Computed values

Formula; Symmetry; Case; Theory; Remark; Result
a-InZnO (In:Zn = 1:2); -; "H atom (neighbours Zn at 1.63 Å (which has 3 O), Zn at 1.75 Å (3 O); nearest O at 2.62 and 2.75 Å) at an O vacancy holding one H (charge 0; as H on metal; the missing O was bonded to 1 In and 3 Zn; nearest metals Zn at 2.0 Å, Zn at 2.3 Å, Zn at 2.3 Å, In at 2.4 Å and Zn at 2.7 Å)"; HSE06 on r2SCAN geometries; "a learned potential made the glass; it may ionize in a larger cell; this form is never the stable one in HSE06"; s-like net spin within the atom's PAW radius 0.006 electrons
gaseous ZnCl2(SMe2); -; name: dichloro(dimethyl sulfide)zinc; G0W0@ωB97X-D3(BJ)//ωB97X-D3(BJ); not checked against measurements; "binding energy of occupied level 8 counted down from the HOMO, degenerate levels counted once 15.6 eV; binding energy of occupied level 9 counted down from the HOMO, degenerate levels counted once 15.9 eV; binding energy of occupied level 10 counted down from the HOMO, degenerate levels counted once 16.4 eV; binding energy of occupied level 11 counted down from the HOMO, degenerate levels counted once 16.6 eV; binding energy of occupied level 12 counted down from the HOMO, degenerate levels counted once 17.5 eV; binding energy of occupied level 13 counted down from the HOMO, degenerate levels counted once 21.0 eV"
Cu; Fm-3m, #225; ordered alloy formed by replacing 1 out of every 16 Cu atoms with Pd, neutral Cu₁₅Pd cell of space group Im-3m, uniaxial tension along [110], other stress components relaxed; DFT (PBEsol); "not checked against measurements; earlier instabilities weren't tested; too small to tell from the k-mesh's error"; solute-induced relative change in the host's ideal strength in tension -1.9 %
Ca+Ge co-substituted AlN in the zinc blende structure (cation site fractions: Ca 4.17%, Ge 4.17%); -; fully relaxed, single Al₄₄Ca₂Ge₂N₄₈ SQS; DFT-LDA; not checked against measurements; relative energy with respect to the wurtzite phase 58.7 meV per formula unit
Ti2CN; I41/amd; interstitial Fe, an ordered alloy; RPBE on r2SCAN geometries; not checked against measurements; solution energy of Fe relative to bulk Fe 5.81 eV
bimolecular gas-phase insertion step GeH₂ + BCl₃ → BCl₂GeH₂Cl; -; -; ωB97X-D3(BJ); -; "B–Cl interatomic distance for the bond that reacts in the first reactant 1.74 Å; Mayer bond order of the reacting B-Cl bond in the first reactant 1.33; Hirshfeld partial charge on the B atom of the first reactant 0.16 e"
a-GaZnO (Ga:Zn = 1:5); -; "O atom (bonded to 1 Ga and 3 Zn; to 1 Ga and 2 Zn without the defect; 3.00 Å from the defect) at an O vacancy holding two H (charge 0; as two H on metals; the missing O was bonded to 4 Zn; nearest metals Zn at 1.6 Å, Zn at 2.1 Å, Zn at 2.1 Å, Zn at 2.7 Å and Zn at 3.5 Å)"; r2SCAN meta-GGA; "not checked against measurements; a learned potential made the glass; includes a lasting rearrangement of the glass; with the core hole its sign may differ"; "ΔEB(O 1s, initial state) with respect to the pristine-film O average -0.03 eV; initial-state O 1s core-level shift (CLS) from the same atom's binding energy in the pristine structure 0.34 eV"
GaN(10-10) with each topmost Ga capped by one NH₂ and each topmost N by one H; -; etch step *NH + HBr(g) → Br (held as an anion, near the surface but with no covalent bond to it) + *NH-H (HBr splitting its H-Br bond), 0.99 nm² supercell; r2SCAN+rVV10; "the saddle covers only a later part of the step; the saddle may be that of another motion"; "zero-point correction to the activation barrier (from the start of the path) -0.05 eV; vibrational zero-point correction to the saddle-point energy relative to the infinitely separated reactants 0.04 eV"
decomposition of surface-bound RhO₂ to surface-bound RhO and oxygen adatom on Rh(100); -; -; RPBE//rev-vdW-DF2; -; barrier height from the adsorbed reactant to the transition state 0.43 eV
a-InGaZnO (In:Ga:Zn = 3:1:1); -; O atom (bonded to 2 In and 1 Ga at 1.92 to 2.17 Å), quenched sample no. 5, free of defects; r2SCAN meta-GGA; "such values missed their lab check; a learned potential made the glass"; "¹⁷O quadrupole coupling C_Q (eQV_zz/h) 5.98 MHz; asymmetry parameter of the nuclear quadrupole interaction 0.52"
a Ga vacancy near the interface of SiO2 on the polar faces of Al0.25Ga0.75N; -; 3.2 Å into the Al0.25Ga0.75N from interface 1, the metal face, (0001), of Al0.25Ga0.75N against SiO2, at a site bonded to 4 N, Fermi level at the VBM of Al0.25Ga0.75N, against α-Ga; r2SCAN meta-GGA; "one site in one model; not converged with the cell's size; not checked against measurements"; defect formation energy in charge state -3 12.39 eV
Bi adatom on bare NiAl(110); -; -; transition-state theory on r2SCAN+rVV10; this method missed its lab check on barriers; "per-path rate constant for hopping in the lowest-barrier direction at 25 °C 19000 s⁻¹; per-path rate constant for hopping in the lowest-barrier direction at 100 °C 770000 s⁻¹; per-path rate constant for hopping in the lowest-barrier direction at 250 °C 5.2e+07 s⁻¹; per-path rate constant for hopping in the lowest-barrier direction at 400 °C 5.3e+08 s⁻¹"
amorphous In-Ga-Zn oxide (In:Ga:Zn = 3:2:1); -; Zn atom (bonded to 4 O at 1.93 to 2.06 Å), defect-free, quenched sample 8; HSE06 on r2SCAN geometries; "such values missed their lab check; a learned potential made the glass"; ⁶⁷Zn NQCC (C_Q) -20.8 MHz
clean Ge(001)-(2×1) surface; -; reaction GeH3CH3(g) → GeH2CH3* + H* (dissociative adsorption) at neighbouring atoms of two dimers in one row (bare Ge and bare Ge), surface cell area 2.56 nm²; r2SCAN+rVV10; -; "d(Ge–Ge) at the TS (bond formed) 2.93 Å; transition-state interatomic distance of the H–Ge bond made in the reaction 1.74 Å; TS bond length of the Ge–H bond that is cleaved 1.83 Å; νi(TS), lower bound 193 cm-1"
Sb₂Te₃; R-3m, #166; tetradymite structure, sheared along [2-1-10] on (0001), remaining stresses zero; rev-vdW-DF2; not checked against measurements; critical engineering shear strain at the stress peak 5.2 %
a-InZnO (In:Zn = 1:3); -; "Zn atom (bonded to 4 O; 2.52 Å from the defect) at an O vacancy (charge +2; the missing O was bonded to 1 In and 3 Zn; nearest metals Zn at 2.4 Å, In at 2.4 Å, Zn at 2.5 Å, Zn at 2.7 Å and Zn at 2.9 Å)"; r2SCAN meta-GGA; "such values missed their lab check; a learned potential made the glass"; "⁶⁷Zn NQCC (C_Q) 26.4 MHz; asymmetry parameter of the nuclear quadrupole interaction 0.81"
tantalum-doped R3m InGaZnO₄ with a dopant concentration of 1.4×10²¹ cm⁻³ (11.1% of the gallium sites); -; gallium and zinc occupying different crystal layers, neutral dopant superlattice, r2SCAN cell parameters of the undoped host, site symmetry m (Cs), SOC excluded; HSE06 on r2SCAN geometries; "not checked against measurements; another form is close in energy, and other methods may prefer it"; cell volume times rms matrix element of the dopant potential between conduction states separated by 0.73 Å⁻¹ and lying 1.51 eV from the band edge 57 eV Å³
attack of H₂O₂ on the oxidized zirconium nitride surface model ZrF₃-NHZr(OH)₃ in water that cleaves Zr–N and leaves O–O intact; -; microsolvated by 3 extra waters, 1 mol/L etchant, metal binds the entering ligand first; ωB97M-V/C-PCM//B3LYP-D4; "this method missed its lab check; includes the metal's uptake of water; the metal may hold too few waters; forms with a further bridge, which can be much lower, were left out"; "free-energy difference at 25 °C (first intermediate, with the bond intact and a non-water entering group attached to the metal, minus separated reactants) -206.7 kJ/mol; Gibbs free energy change at 25 °C from the separated reactants to the second intermediate, with the bond intact and a new non-water ligand on the metal center -238.4 kJ/mol; Gibbs energy of the third activated complex (breaking of the Zr-N bond and transfer of H) minus that of the separated reactants at 25 °C -162.9 kJ/mol"
HfO₂; -; O PKA, m-phase (baddeleyite, a < b < c, β = 99°), PKA coordinated by 3 Hf, 192 atoms, T = 0 K, recoil along [-0.48 0.21 1] at 46° to a bonded-neighbour direction, passing 1.1 Å from the O atom 2.5 Å downrange, one trajectory, E_PKA = 88.7 eV; r2SCAN molecular dynamics; the pseudopotentials are a few % off in the closest collision; "displacement of the primary knock-on atom from its lattice site at 313.81 fs 4.46 Å; displacement of the primary knock-on atom from its lattice site at 469.51 fs 4.34 Å; displacement of the primary knock-on atom from its lattice site at 702 fs 4.13 Å"
a-InGaO (In:Ga = 1:2); -; O atom (bonded to 1 In and 2 Ga at 1.81 to 2.28 Å) (the higher in coupling of 2 such), quenched sample no. 8, free of defects; r2SCAN meta-GGA; "such values missed their lab check; a learned potential made the glass"; "¹⁷O quadrupole coupling C_Q (eQV_zz/h) 6.05 MHz; asymmetry parameter of the nuclear quadrupole interaction 0.46"
MoSi₂; -; large 1-ML-high island on the (110)-oriented surface, C11b type, unreconstructed surface, 0 K Wulff construction using steps along [1-10], [1-11], [3-31] and [001]; r2SCAN+rVV10 on rescaled PBEsol geometries; "this method missed its lab check; not converged with the slab's thickness or the k-mesh"; "maximum-to-minimum width ratio of the island 2.04; island perimeter fraction of [1-10]-oriented steps 56 %; island perimeter fraction of [1-11]-oriented steps 44 %; island perimeter fraction of [3-31]-oriented steps 0.0 %; island perimeter fraction of [001]-oriented steps 0.0 %"
am-In₂O₃; -; "O atom (bonded to 3 In; to 4 In without the defect; 2.66 Å from the defect) at an O vacancy (charge +2; the missing O was bonded to 3 In; nearest metals In at 2.3 Å, In at 2.3 Å, In at 2.6 Å, In at 3.0 Å and In at 3.5 Å)"; LAK on r2SCAN geometries; "such values missed their lab check; a learned potential made the glass; includes a lasting rearrangement of the glass"; ¹⁷O quadrupole coupling C_Q (eQV_zz/h) 5.06 MHz
gaseous nPrNH2; -; name: propylamine; G0W0@ωB97X-D3(BJ)//ωB97X-D3(BJ); not checked against measurements; "binding energy of occupied level 11 counted down from the HOMO, degenerate levels counted once 21.8 eV; binding energy of occupied level 12 counted down from the HOMO, degenerate levels counted once 24.7 eV; binding energy of occupied level 13 counted down from the HOMO, degenerate levels counted once 27.8 eV"
bare Ta(110) surface; -; ordered monolayer of the alcohol C8H18O (R-OH → RO* + ½ H2, R = octyl), 1-molecule cell, 4.35 molecules/nm²; rev-vdW-DF2; not checked against measurements; "monolayer formation energy per molecule from the uncoated substrate and the vapor (negative values favorable) -2.80 eV; area-normalised energy of reaction between the uncoated substrate and the vapour (negative when exothermic) -12.1 eV/nm²; Φ_bare 5.03 eV"
reaction Ti(N(CH3)2)4* → Ti(CH3NCH2)(N(CH3)2)3* + H* on Si-terminated C54-TiSi2(111) precovered with 5.5 I per nm²; -; 1.82 nm² surface supercell; harmonic transition-state theory on rev-vdW-DF2; "this method missed its lab check on clean surfaces' barriers; the barrier may be too high, as the path starts above the reactants' lowest state; may be too fast, as any rise to the separated fragments isn't counted"; "log10(kf/s⁻¹) at 200 °C 5.0; log10(kf/s⁻¹) at 300 °C 6.3; log10(kf/s⁻¹) at 400 °C 7.1"
Pt; Fm-3m; solute Fe on the (111) surface, unreconstructed, with the B step (close-packed, with a triangular microfacet), on the vicinal (332) surface with terraces 12.8 Å wide, one Fe per 8.3 Å of step, with Fe in place of a top-layer Pt atom in the terrace's middle; DFT (PBEsol); -; "height relative to the unrelaxed terrace -0.14 Å; nearest Fe–Pt separation 2.64 Å"
La₂Si₂O₇ in non-crystalline form; -; one Ne atom, at one cell's bottleneck, in a ring of 4 La and 4 O atoms, centred 1.61 Å from the nearest atom of the undisturbed glass, closest contact Ne to O 2.23 Å; r2SCAN on r2SCAN+rVV10 geometries; "not checked against measurements; a learned potential made the glass; bonds of the glass change"; "permeation barrier (highest point on the lowest-barrier path through the glass, relative to the free gas) 1.50 eV; diffusion barrier (highest point on the lowest-barrier path through the glass, relative to the lowest-energy site) 1.25 eV"
hafnon (HfSiO₄); -; B_Si–P_Si complex, charge -1, spin 1/2, about C1 symmetry, nucleus: O with 1 P at 1.68 Å and 2 Hf at 2.11 to 2.18 Å, 1.68 Å from the atom with the most spin; PBEsol on HSE06 geometries; this charge is never the stable one; "¹⁷O Fermi contact term -137 MHz; electron–nuclear dipolar coupling constant T for ¹⁷O (A∥ = A_iso + 2T) -24.6 MHz; ¹⁷O CQ -3.90 MHz; net unpaired spin inside the atomic Voronoi polyhedron 0.162 electrons"
fluorine-passivated Si(100)-2×1 surface with a single F on every dimer atom; -; "surface F atom (bonded to Si, and to Al of the adsorbate; 0.1 Å above the adsorbate-free surface's top heavy atom) beside intact adsorbed AlCl3, adsorbate coverage of 0.85 per nm²"; HSE06 ΔSCF on r2SCAN+rVV10 geometries; "its lab check passed, but had no case like this; at best metastable, as a reacted form is lower"; binding energy Eb of the fluorine 1s level with respect to the vacuum level of the surface without adsorbates (calibrated to one measured line) 693.42 eV
bare θ-TaN(0001), Ta termination; -; ordered monolayer of the phosphonic acid C10H6F17O3P (R-PO(OH)2 → RPO3H* + ½ H2, R = 1H,1H,2H,2H-perfluorodecyl), 2-molecule cell, 3.84 molecules/nm²; rev-vdW-DF2; "a head's P has sunk onto the metal, so it's no plain phosphonate; a packing that reacted further is lower, so the layer may not last; a proton has passed between the heads, so the equation gives their average form"; "number of gauche defects in the chains 1 per cell; mean number of surface anchoring bonds 3 per molecule; mean bond length between adsorbate O and surface Ta 2.12 Å"
W; Pm-3n, #223; Iᵢ, lowest-energy site, I coordinated by 9 W, host W displaced off-lattice, I referenced to HI with H₂ as by-product; PBEsol on rescaled r2SCAN geometries; "not checked against measurements; the small cell strains the interstitial, raising its energy"; "solution energy without ZPE correction 11.21 eV; solution energy with zero-point vibrational energy (ZPVE) evaluated at the r2SCAN level 11.24 eV"
tetragonal (P42/nmc) ZrO2 with Si on 3.12% of the cation sites and Ti on 3.12% of the cation sites; -; stress-free, one quasi-random Zr30SiTiO64 cell; HSE06 on r2SCAN+rVV10 geometries; "not checked against measurements; the polar phase is strongly distorted"; "HOMO energy relative to the polar Pca2_1 phase, anion-aligned -0.08 eV; conduction band edge relative to that of the polar Pca21 phase, with levels aligned at the anions 0.10 eV"